Simulation summary

When an O atom (bonded to 3 Ga at 1.86 to 1.91 Å) (the higher in coupling of 2 such) in a-InGaO (In:Ga = 1:5) (undefected host, quenched structure no. 8) is calculated with HSE06 on r²SCAN geometries (remark: such values missed their lab check; a learned potential made the glass), the nuclear quadrupole coupling constant C_Q of ¹⁷O is 6.61 MHz.

We ran HSE06 on r²SCAN geometries on an O atom (bonded to 3 Ga; 3.38 Å from the defect) at an O vacancy holding one H (charge -1; as H on metal; the missing O was bonded to 1 In and 2 Ga; nearest metals In at 1.8 Å, Ga at 1.8 Å, Ga at 2.4 Å, Ga at 3.2 Å and Ga at 3.3 Å) in amorphous In-Ga-Zn oxide (In:Ga:Zn = 1:4:1) (remark: such values missed their lab check; a learned potential made the glass; metals trap two of the electrons, and in HSE06 such forms are almost never as stable as charge +1; the sign means little, as η is near 1) and found that its nuclear quadrupole coupling constant C_Q of ¹⁷O is 4.26 MHz.

When an O atom (bonded to 1 In and 2 Ga; 2.53 Å from the defect) at an O vacancy holding one H (charge -1; as H on metal; the missing O was bonded to 1 In and 2 Ga; nearest metals Ga at 1.9 Å, Ga at 1.9 Å, Zn at 3.0 Å, Ga at 3.1 Å and Ga at 3.2 Å) in non-crystalline In–Ga–Zn oxide with [In]:[Ga]:[Zn] = 1:2:1 is calculated with LAK on r²SCAN geometries (remark: such values missed their lab check; a learned potential made the glass; it may ionize in a larger cell; metals trap two of the electrons, and in HSE06 such forms are almost never as stable as charge +1; includes a lasting rearrangement of the glass), the nuclear quadrupole coupling constant C_Q of ¹⁷O is 4.71 MHz.

When an O atom (bonded to 3 Ga; 2.81 Å from the defect) at an O vacancy holding one H (charge -1; as H on metal; the missing O was bonded to 2 Ga and 1 Zn; nearest metals Ga at 1.4 Å, Zn at 1.8 Å, Ga at 2.2 Å, Ga at 3.1 Å and Ga at 3.2 Å) in amorphous Ga-Zn oxide (Ga:Zn = 2:1) is calculated with DFT-r2SCAN (remark: such values missed their lab check; a learned potential made the glass; metals trap two of the electrons), the nuclear quadrupole coupling constant C_Q of ¹⁷O is 5.54 MHz and the EFG tensor asymmetry is 0.05.

We ran LAK on r²SCAN geometries on an O atom (bonded to 2 In and 2 Zn; 3.39 Å from the defect) at an O vacancy with one H 3.1 Å away (charge -1; as H on metal; the missing O was bonded to 1 In, 2 Ga and 1 Zn; the metals nearest to the vacant site are Zn at 1.6 Å, In at 2.0 Å, Ga at 2.3 Å, In at 3.2 Å and Ga at 3.4 Å) in amorphous InGaZnO4 of low density (5.24 g/cm³) (remark: such values missed their lab check; a learned potential made the glass; it may ionize in a larger cell; metals trap two of the electrons, and in HSE06 such forms are almost never as stable as charge +1) and found that its nuclear quadrupole coupling constant C_Q of ¹⁷O is 3.53 MHz.

When an O atom (bonded to 2 In and 2 Zn; 2.83 Å from the defect) at interstitial H (charge -1; as H on metal; nearest metals Zn at 1.7 Å, In at 1.9 Å, Zn at 2.7 Å, Zn at 2.8 Å and Zn at 3.0 Å) in a-InZnO (In:Zn = 1:5) is calculated with LAK on r²SCAN geometries (remark: such values missed their lab check; a learned potential made the glass; usually not the lowest form at this charge; includes a lasting rearrangement of the glass), the nuclear quadrupole coupling constant C_Q of ¹⁷O is 1.92 MHz.

We ran HSE06 on r²SCAN geometries on an O atom (bonded to 1 In and 2 Zn; 2.86 Å from the defect) at interstitial H (charge +1; as a hydroxyl; nearest metals Zn at 2.4 Å, In at 2.7 Å, In at 2.7 Å, Zn at 2.9 Å and Zn at 3.0 Å) in non-crystalline In–Ga–Zn oxide with [In]:[Ga]:[Zn] = 2:1:3 (remark: such values missed their lab check; a learned potential made the glass) and found that its nuclear quadrupole coupling constant C_Q of ¹⁷O is 5.32 MHz.

We ran DFT-r2SCAN on an O atom (of a hydroxyl; neighbours Ga at 1.93 Å (which has 4 O), Zn at 2.08 Å (5 O), In at 2.22 Å (6 O); H at 1.015 Å; 1.01 Å from the defect) at interstitial H (charge -1; as a hydroxyl; nearest metals Ga at 2.4 Å, Zn at 2.5 Å, In at 2.6 Å, In at 2.8 Å and In at 2.9 Å) in non-crystalline In–Ga–Zn oxide with [In]:[Ga]:[Zn] = 3:1:1 (remark: such values missed their lab check; a learned potential made the glass; it may ionize in a larger cell; metals trap two of the electrons, and in HSE06 such forms are almost never as stable as charge +1; includes a lasting rearrangement of the glass) and found that its nuclear quadrupole coupling constant C_Q of ¹⁷O is -3.45 MHz and its EFG tensor asymmetry is 0.52.

We ran LAK on r²SCAN geometries on an O atom (neighbours Ga at 1.89 Å (which has 5 O), In at 2.12 Å (5 O), In at 2.34 Å (6 O), In at 2.42 Å (4 O); 2.52 Å from the defect) at an O vacancy (charge 0; the missing O was bonded to 2 In, 1 Ga and 1 Zn; nearest metals In at 1.9 Å, Ga at 2.2 Å, Zn at 2.4 Å, In at 2.8 Å and Ga at 3.5 Å) in non-crystalline In–Ga–Zn oxide with [In]:[Ga]:[Zn] = 2:3:1 (remark: such values missed their lab check; a learned potential made the glass; the sign means little, as η is near 1) and found that its nuclear quadrupole coupling constant C_Q of ¹⁷O is -2.57 MHz and its EFG tensor asymmetry is 1.

When an O atom (bonded to 2 Ga and 1 Zn; 2.87 Å from the defect) at interstitial H (charge -1; as H on metal; nearest metals Ga at 1.6 Å, Ga at 2.7 Å, Ga at 3.2 Å, Ga at 3.2 Å and Zn at 3.4 Å) in amorphous Ga-Zn oxide (Ga:Zn = 5:1) is calculated with HSE06 on r²SCAN geometries (remark: such values missed their lab check; a learned potential made the glass; usually not the lowest form at this charge; includes a lasting rearrangement of the glass), the nuclear quadrupole coupling constant C_Q of ¹⁷O is 5.99 MHz.

We ran HSE06 on r²SCAN geometries on an O atom (bonded to 2 In and 1 Ga at 1.83 to 2.19 Å) in non-crystalline In–Ga–Zn oxide with [In]:[Ga]:[Zn] = 10:1:1 (undefected host, quenched structure no. 7) (remark: such values missed their lab check; a learned potential made the glass) and found that its nuclear quadrupole coupling constant C_Q of ¹⁷O is 5.33 MHz.

When an O atom (of a hydroxyl; neighbours Zn at 1.94 Å (which has 5 O), In at 2.19 Å (4 O), Ga at 2.32 Å (5 O); H at 0.988 Å; 0.99 Å from the defect) at interstitial H (charge -1; as a hydroxyl; nearest metals Zn at 2.4 Å, Zn at 2.4 Å, Ga at 2.6 Å, In at 2.7 Å and Ga at 3.0 Å) in amorphous In-Ga-Zn oxide (In:Ga:Zn = 1:3:6) is calculated with LAK on r²SCAN geometries (remark: such values missed their lab check; a learned potential made the glass; metals trap two of the electrons, and in HSE06 such forms are almost never as stable as charge +1; includes a lasting rearrangement of the glass), the nuclear quadrupole coupling constant C_Q of ¹⁷O is -5.27 MHz and the EFG tensor asymmetry is 0.12.

We ran DFT-r2SCAN on an O atom (bonded to 4 In; 3.23 Å from the defect) at interstitial H (charge -1; as a hydroxyl; nearest metals In at 2.3 Å, In at 2.4 Å, In at 2.7 Å, In at 2.9 Å and In at 2.9 Å) in a-InGaO (In:Ga = 3:1) (remark: such values missed their lab check; a learned potential made the glass; metals trap two of the electrons, and in HSE06 such forms are almost never as stable as charge +1) and found that its nuclear quadrupole coupling constant C_Q of ¹⁷O is -2.04 MHz and its EFG tensor asymmetry is 0.80.

We ran DFT-r2SCAN on an O atom (bonded to 1 Ga and 2 Zn; 2.61 Å from the defect) at interstitial H (charge -1; as a hydroxyl; nearest metals Zn at 2.4 Å, Zn at 2.4 Å, Ga at 2.5 Å, Zn at 2.9 Å and Zn at 3.1 Å) in amorphous Ga-Zn oxide (Ga:Zn = 1:2) (remark: such values missed their lab check; a learned potential made the glass; metals trap two of the electrons, and in HSE06 such forms are almost never as stable as charge +1; includes a lasting rearrangement of the glass) and found that its nuclear quadrupole coupling constant C_Q of ¹⁷O is 5.00 MHz and its EFG tensor asymmetry is 0.14.

We ran DFT-r2SCAN on an O atom (bonded to 4 Zn; 3.61 Å from the defect) at interstitial H (charge -1; as H on metal; nearest metals Zn at 1.7 Å, In at 1.9 Å, Zn at 2.2 Å, Zn at 3.3 Å and Zn at 3.3 Å) in non-crystalline In–Ga–Zn oxide with [In]:[Ga]:[Zn] = 5:1:6 (remark: such values missed their lab check; a learned potential made the glass; usually not the lowest form at this charge; the sign means little, as η is near 1) and found that its nuclear quadrupole coupling constant C_Q of ¹⁷O is 1.38 MHz and its EFG tensor asymmetry is 0.92.

We ran DFT-r2SCAN on an O atom (bonded to 3 Ga; 2.66 Å from the defect) at an O vacancy holding two H (charge 0; as two H on metals; the missing O was bonded to 3 Ga; nearest metals Ga at 1.7 Å, Ga at 2.1 Å, Ga at 2.9 Å, Ga at 3.2 Å and Ga at 3.5 Å) in Ga2O3 with an amorphous structure (remark: such values missed their lab check; a learned potential made the glass) and found that its nuclear quadrupole coupling constant C_Q of ¹⁷O is 6.25 MHz and its EFG tensor asymmetry is 0.37.